crystal & case & theory & result \\
\hline
gas-phase proton-transfer reaction TaClI4 + HCl → TaCl2I3 + HI & - & ωB97X-D3(BJ) & Ta-Cl distance (new bond, first product) 2.31 angstrom; Ta–Cl Mayer bond order in the first product (new bond) 1.17; Hirshfeld atomic charge of tantalum in product 1 0.42 e; d(H–I) of the new bond in the second product 1.61 angstrom; MBO(H–I) for the new bond in the second product 0.99 \\
product complex for the gas-phase abstraction reaction TaCl5 + GeH3 → TaCl4 + GeH3Cl & spin doublet & ωB97X-D3(BJ) & r_Ta–Cl (bond cleaved in the reaction) 2.69 angstrom; Ta–Cl Mayer BO (bond cleaved in the reaction) 0.35; d(Ge–Cl) for the bond formed by the reaction 2.21 angstrom; Mayer bond order (MBO) of the Ge–Cl bond created during the reaction 0.82 \\
the reactant complex of the gas-phase ligand exchange Ta(C2H5)(CH3)3Cl + Zn(C2H5)2 → Ta(C2H5)2(CH3)3 + Zn(C2H5)Cl & singlet & ωB97X-D3(BJ) & r_Ta–Cl (bond cleaved in the reaction) 2.40 angstrom; Ta–Cl Mayer BO (bond cleaved in the reaction) 0.96; r_Zn–C (bond cleaved in the reaction) 1.97 angstrom; Zn–C Mayer BO (bond cleaved in the reaction) 0.95; d(Ta–C) for the bond formed by the reaction 3.87 angstrom; Mayer bond order (MBO) of the Ta–C bond created during the reaction 0.03 \\